Calculated properties

Q: What does r2SCAN molecular dynamics give for the recoil ejection of Si from the surface of Si(111), with one Cl on each top Si atom (kick along the outward normal to the Si atom, which has 4 Si-Si bonds to the surface and lies 2.83 Å below the highest atom, 1.15 nm² cell at 0 K, one trajectory after a recoil of 14.1 eV)?
A: The normal component of the Si kinetic energy after 5.56 fs is 12.85 eV, the normal component of the Si kinetic energy after 11.5 fs is 11.01 eV, the normal component of the Si kinetic energy after 16.82 fs is 9.45 eV, the normal component of the Si kinetic energy after 23.93 fs is 6.99 eV, the normal component of the Si kinetic energy after 32.14 fs is 5.53 eV and the normal component of the Si kinetic energy after 39.62 fs is 4.97 eV.